Calculated properties

Q: What does r²SCAN with half a core hole give for an O atom (neighbours Ga at 1.85 Å (which has 4 O), Zn at 2.04 Å (3 O), Zn at 2.05 Å (5 O), In at 2.14 Å (5 O)) in a-InGaZnO4 (low density, 5.53 g/cc) (quenched sample no. 3, free of defects, convolved with a 1 eV broadening function, energies calibrated on the observed peak of ZnO) (remark: such values missed their lab check; a learned potential made the glass)?
A: The onset energy of the oxygen K-edge NEXAFS spectrum at the 0.25 Mb level is 532.53 eV, the O K-edge XAS intensity-weighted average energy (IWAE, 528–548 eV) is 539.02 eV, the O K-edge NEXAFS peak position (1st of 2) is 535.3 eV and the energy of the 2nd of 2 peaks in the O K-edge XANES is 539.2 eV.